## CuInSnTe₄ in Imma
MACE-MPA-0 (machine-learned potential) results
lowest zone-center optical phonon frequency (negative if imaginary): 14.37 cm⁻¹

## Y₂Ga₂Ge₂N in I4/mmm, on the lattice of Y2Sc2Ge2N
MS2 results
DOS near E_F (about ±0.2 eV): 0.349 states/eV per atom

## Zr₄P₃O in Cmmm
SevenNet-l3i5 (machine-learned potential) results
mean atomic volume: 17 Å3/atom

## Co₄PtPd₄ in I4/mmm
EAM (force field) results
elastic stiffness constant C44: 94.36 GPa
Poisson's ratio from the Hill-averaged bulk and shear moduli: 0.357
aggregate compressional wave velocity V_P: 4.955 km/s
aggregate shear-wave velocity V_S: 2.336 km/s
θ_D^el: 330.6 K

## KTcCl₆ in R3̄m, +1.12% shear strain between [1-100] and [11-20]
DFT (PBEsol) results
DOS near E_F (about ±0.2 eV): 1.300 states/eV per atom
strain energy: 0.016 meV/atom
shear stress: 0.027 GPa

## RuAgF6 in R-3
PBEsol0 results
calculated E_gap: 3.0 eV

## GeH3Cl in Cmc21, at 2 GPa
HSE06+BSE results
ground-state direct-exciton binding energy: 0.901 eV
energy of the lowest optically active exciton: 5.217 eV
refractive index at 589 nm including excitonic effects: 1.940

## Li₂InGaSe₄ in I4̄2m
PET-OMAD-S (machine-learned potential) results
polycrystalline shear modulus in the Voigt-Reuss-Hill approximation: 10.72 GPa
Hill-averaged Young's modulus: 26.29 GPa
Poisson's ratio from the Hill-averaged bulk and shear moduli: 0.226
aggregate compressional wave velocity V_P: 2.577 km/s
aggregate shear-wave velocity V_S: 1.532 km/s
θ_D^el: 176.6 K

## Cu₄Zn₃ in Immm
HISS results
mean atomic volume: 13 Å3/atom

## Li₂ZnSiS₄ in I4̄
DD-RSH-CAM results
calculated E_gap: 5.1 eV
experiment: Li2ZnSiS4 (orthorhombic): band gap = 3.9 eV

## MnPd₄Cu₃Ni in Fmm2, at 4 GPa
DFT (PBEsol) results
DOS near E_F (about ±0.2 eV): 0.639 states/eV per atom
spin polarization ratio near the Fermi energy: -3.28 %
maximum local spin moment: 3.516 μB

## kesterite Cu₂ZnSiS₄ in I4̄
hybrid DFT (HSE06) results
calculated lowest direct band-gap energy E_dir: 3.035 eV
experiment: Cu2ZnSiS4 (wurtz-stannite, Pmn21): smallest direct gap = 3.39 eV (single crystal, E perpendicular to c, extrapolated to 0 K, piezoreflectance)